Simulation summary

crystal & space group & system & method & remark & net magnetization [μB/atom] \\
\hline
TiMnCu4Ga2 & P4/mmm & - & r²SCAN & - & 0.5 \\
Pd5Ni4 & Immm & - & r²SCAN & - & 0.6 \\
FeNi2 & - & thin (001)-oriented layer, about 9 Å thick, with Pt for the outermost Fe & r²SCAN & - & 1.2 \\
MnCo5 & P4/mmm & (101) surface, 11.9 Å film & HSE & doubtful & 2.2 \\
BaMnF4 & Cmc21 & (010) surface, 7.5 Å film & LDA+U & not the ground state & 0.8 \\
TiTaO4 & P2/c & (010) surface, 5.6 Å film & r2SCAN+D3(BJ)-ATM & - & 0.2 \\
Mo4CoGaS8 & F-43m, #216 & - & GGA-PBEsol & - & 0.1 \\
Gd2S3 & Pnma & (001) surface, 22.6 Å film & HSE12 & - & 2.8 \\
LiOsF6 (10-10) & R-3, #148 & 4.6 Å film & HSE & - & 0.4 \\
YIr2O6 (11-20) & P-31m, #162 & 5.2 Å film & HSE & not the ground state & 0.3 \\
Pt7Ni2 (11-20) & P-31m, #162 & 7.1 Å film & HSE & - & 0.6 \\
MgMnRhPt & F-43m, #216 & - & r²SCAN & - & 1.1 \\
VPtPd6 & P4/mmm, #123 & - & HSE & - & 0.1 \\
MnFe2Ni2 (0001) & R-3m, #166 & 4.0 Å film & DFT-LDA & - & 2.3 \\
Mn2Co (001) & I41/amd, #141 & 5.2 Å film & HSE & not the ground state & 3.3 \\
LiFeSi2O6 & C2/c, #15 & - & GGA-PBEsol & not the ground state & 0.5 \\
ScHfRhCo (110) & F-43m, #216 & 6.7 Å film & optB86b-vdW & - & 0.0 \\
VPd5 & Cmmm, #65 & - & HSE & - & 0.3 \\
PbCuF4 (010) & C2/m, #12 & 11.5 Å film & GGA-PBEsol & - & 0.2 \\
CoCu8 (001) & I4/mmm, #139 & 3.6 Å film & r2SCAN+rVV10 & - & 0.2 \\
Fe5Sb4 & Imm2, #44 & - & GGA-PBEsol & - & 0.8 \\
NiPt (11-20) & P3m1, #156 & 5.3 Å film & HSE & - & 0.7 \\
Ru2Rh2Co5 & Imm2, #44 & - & MS1 & - & 1.2 \\
VWFe2 & P4/mmm & (110) surface, 3.9 Å film & DFT-LDA & - & 0.2 \\
Rh4Ni5 & I4/mmm & (100) surface, 7.7 Å film & HSE & - & 1.1 \\
SmRh2Ge2 (100) & I4/mmm, #139 & 8.2 Å film & GGA-PBEsol & - & 1.2 \\
CrSeI & P21/m, #11 & 2D sheet, 2 layers & HSE & - & 1.0 \\
BaSrCrNbO6 & F-43m, #216 & - & r²SCAN & not the ground state & 0.3 \\
MnAu3 & P63/mmc, #194 & - & optPBE-vdW & not the ground state & 1.1 \\
NbWCo6 & Pmm2, #25 & - & r²SCAN & - & 0.8 \\
Ta2Nb2CrN5 (110) & I4mm, #107 & 8.6 Å film & BEEF-vdW & not the ground state & 0.3 \\
ScTiCu4Ga2 & P4/mmm, #123 & - & r²SCAN & - & 0.1 \\